{"compound": "Al4Ga2InN7", "space_group": "R3m", "system": "neutral N vacancy defect (site 4 of 7), 42 atoms per supercell", "method": "r2SCAN meta-GGA", "net magnetic moment of the simulation cell (spin only) [μ_B]": 1, "largest local spin magnetic moment μ_spin [μ_B]": 0.072}
{"compound": "potassium tantalate", "space_group": "Cmmm", "system": "neutral O vacancy defect (site 2 of 3), 40 atoms per supercell", "method": "DFT (PBEsol)", "remark": "doubtful: the moment doesn't fit the electron count, so bands are partly filled on this k-mesh", "net magnetic moment of the simulation cell (spin only) [μ_B]": 1.124, "largest local spin magnetic moment μ_spin [μ_B]": 0.065}
{"compound": "ilmenite-type sodium manganese trichloride", "system": "neutral Na vacancy defect, 30 atoms per supercell", "method": "r²SCAN+rVV10", "net magnetic moment of the simulation cell (spin only) [μ_B]": 29, "largest local spin magnetic moment μ_spin [μ_B]": 4.562}
{"compound": "TiLiNO", "space_group": "Pmmn", "system": "neutral Li on the Ti site, 32 atoms per supercell", "method": "r2SCAN meta-GGA", "remark": "doubtful: the moment doesn't fit the electron count, so bands are partly filled on this k-mesh", "net magnetic moment of the simulation cell (spin only) [μ_B]": 1.875, "largest local spin magnetic moment μ_spin [μ_B]": 0.289}
{"compound": "sillimanite (Al2SiO5)", "system": "Ni substituting for Al (6-fold site), 1 out of 8", "method": "r2SCAN meta-GGA", "remark": "doubtful", "net magnetic moment of the simulation cell (spin only) [μ_B]": 3}
{"compound": "magnesium metasilicate post-perovskite", "space_group": "Cmcm", "system": "Ir substituting for Mg, 1 out of 6", "method": "TASK", "net magnetic moment of the simulation cell (spin only) [μ_B]": 0.999, "largest local spin magnetic moment μ_spin [μ_B]": 0.780}
{"compound": "In6P4AsSb", "space_group": "P3m1", "system": "Ge substituting for As, 1 out of 4", "method": "DFT-LDA", "remark": "doubtful: the moment doesn't fit the electron count, so bands are partly filled on this k-mesh", "net magnetic moment of the simulation cell (spin only) [μ_B]": 0.552, "largest local spin magnetic moment μ_spin [μ_B]": 0.089}
{"compound": "AlGa5P3Sb3", "space_group": "Pmm2", "system": "neutral P vacancy defect (site 3 of 3), 24 atoms per supercell", "method": "HSE06 hybrid DFT", "remark": "doubtful", "net magnetic moment of the simulation cell (spin only) [μ_B]": 0.000, "largest local spin magnetic moment μ_spin [μ_B]": 0.000}
{"compound": "Al2NaKSi2", "space_group": "P4mm", "system": "neutral Al vacancy defect, 48 atoms per supercell", "method": "HSE03", "remark": "doubtful", "net magnetic moment of the simulation cell (spin only) [μ_B]": 1}
{"compound": "beta-Y2Si2O7", "space_group": "C2/m", "system": "Nb substituting for Si, 1 in 6", "method": "r²SCAN+D3(BJ)", "net magnetic moment of the simulation cell (spin only) [μ_B]": 1, "largest local spin magnetic moment μ_spin [μ_B]": 0.449}
{"compound": "cadmium silicon phosphide chalcopyrite", "system": "Sn substituting for Cd, 1 out of 8", "method": "r2SCAN meta-GGA", "remark": "doubtful", "net magnetic moment of the simulation cell (spin only) [μ_B]": 0.222, "largest local spin magnetic moment μ_spin [μ_B]": 0.036}
{"compound": "HgCu2GeS3Se", "space_group": "Cm", "system": "Ga substituting for Hg, 1 out of 4", "method": "HSE06 hybrid DFT", "remark": "doubtful", "net magnetic moment of the simulation cell (spin only) [μ_B]": 0.250, "largest local spin magnetic moment μ_spin [μ_B]": 0.044}
{"compound": "CrMg3N4", "space_group": "Pmn21", "system": "C substituting for N (site 2 of 3), 1 out of 16", "method": "DFT (PBEsol)", "net magnetic moment of the simulation cell (spin only) [μ_B]": 1, "largest local spin magnetic moment μ_spin [μ_B]": 0.302}
{"compound": "TiSiO4", "space_group": "P63mc", "system": "neutral Ti vacancy, 36-atom cell", "method": "DFT (PBEsol)", "net magnetic moment of the simulation cell (spin only) [μ_B]": 3.998, "largest local spin magnetic moment μ_spin [μ_B]": 0.711}
{"compound": "CsMnCl3", "space_group": "Pm-3m", "system": "neutral Cl-on-Mn antisite, 30-atom cell", "method": "DFT-LDA", "net magnetic moment of the simulation cell (spin only) [μ_B]": 2, "largest local spin magnetic moment μ_spin [μ_B]": 4.634}
{"compound": "CsInBr3", "space_group": "P-1", "system": "S substituting for Br (site 1 of 3), 1 in 18", "method": "DFT (PBEsol)", "net magnetic moment of the simulation cell (spin only) [μ_B]": 1, "largest local spin magnetic moment μ_spin [μ_B]": 0.260}
{"compound": "α-germanium nitride", "system": "Nb substituting for Ge (site 2 of 2), 1 out of 12", "method": "r²SCAN+D3(BJ)", "net magnetic moment of the simulation cell (spin only) [μ_B]": 1, "largest local spin magnetic moment μ_spin [μ_B]": 0.470}
{"compound": "stannite HgCu2GeS4", "space_group": "I-42m", "system": "Pd substituting for Cu, 1 out of 8", "method": "r²SCAN+rVV10", "remark": "doubtful", "net magnetic moment of the simulation cell (spin only) [μ_B]": 0.407, "largest local spin magnetic moment μ_spin [μ_B]": 0.173}
{"compound": "Ga2HgS2Se2", "space_group": "C2", "system": "Au substituting for Hg, 1 out of 5", "method": "r2SCAN meta-GGA", "net magnetic moment of the simulation cell (spin only) [μ_B]": 1, "largest local spin magnetic moment μ_spin [μ_B]": 0.247}
{"compound": "thenardite-type cadmium orthosilicate", "system": "neutral Cd on the Si site, 28 atoms per supercell", "method": "rMS-RPBEl", "net magnetic moment of the simulation cell (spin only) [μ_B]": 2, "largest local spin magnetic moment μ_spin [μ_B]": 0.288}
{"compound": "LaF3", "space_group": "P-3c1", "system": "O substituting for F (next to 6 F and 3 La), 1 in 54", "method": "r2SCAN meta-GGA", "net magnetic moment of the simulation cell (spin only) [μ_B]": 1, "largest local spin magnetic moment μ_spin [μ_B]": 0.913}
{"compound": "MnZnY2O6", "space_group": "C2/m", "system": "neutral Zn vacancy defect, 40 atoms per supercell", "method": "r²SCAN+rVV10", "net magnetic moment of the simulation cell (spin only) [μ_B]": 10, "largest local spin magnetic moment μ_spin [μ_B]": 2.479}
{"compound": "Al2CuAsSe2", "space_group": "I-4m2", "system": "Bi substituting for Se, 1 out of 10", "method": "DFT (PBEsol)", "net magnetic moment of the simulation cell (spin only) [μ_B]": 0.997, "largest local spin magnetic moment μ_spin [μ_B]": 0.159}
{"compound": "InHgTlCl6", "space_group": "P312", "system": "neutral Cl self-interstitial, 27 atoms per supercell", "method": "DFT (PBEsol)", "net magnetic moment of the simulation cell (spin only) [μ_B]": 1, "largest local spin magnetic moment μ_spin [μ_B]": 0.280}